DFT results

gaseous AsOI2⁺, rearranged, cation of: diiodooxoarsenic
functional: ωB97M-V//ωB97X-D3(BJ)
ground-state spin multiplicity: 1

gaseous RhCp⁻, anion of: (cyclopentadienyl)rhodium
functional: ωB97M-V//ωB97X-D3(BJ)
ground-state spin multiplicity: 4